Computed values

Formula  Symmetry  System  Method  E_f [eV atom⁻¹]  expt.
Ti5NbSb2  P-4m2, no. 115  -  PBE  -0.36  -
Ba3Ga2O5Cl2  I4/mmm, no. 139  -  r2SCAN  -2.59  -
LaTe2S  Cmcm  -  optB86b-vdW  -1.35  -
Cs2AgCuF6  Fm-3m, no. 225  -  r2SCAN  -2.24  -
Fe2P-type BaCl2  -  -  r²SCAN+rVV10  -3.03  BaCl2 (Pnma): formation enthalpy = -862.7 kJ/mol (298 K)
KH2PO2  C2/c  -  r2SCAN  -1.45  -
Mn5Ge3C  P6_3/mcm, no. 193  -  PBE  -0.05  -
MnWI5  C222_1, no. 20  -  r²SCAN+U+rVV10  -0.43  -
Mn2ReO7  R-3m  -  r2SCAN  -1.85  -
Mn2MoCl7  C2  -  r²SCAN+rVV10  -1.48  -
LaAuGa2  Cmcm, no. 63  no spin  r²SCAN+rVV10  -0.74  -
W2Re4B3  Ibam, no. 72  -  r2SCAN  -0.25  -
YOsC2  Cmcm, no. 63  no spin  r2SCAN  -0.22  -
InTaF6  Fm-3m  -  PBE  -2.94  -
Be2AlCN  Pnma, no. 62  -  r2SCAN  -0.69  -
Mn2VCl6  P-31m, no. 162  -  r²SCAN+U+rVV10  -1.59  -